First-principles data

Li2ScSbS4 (#10); HSE06; mean electron effective mass: 0.68 electron masses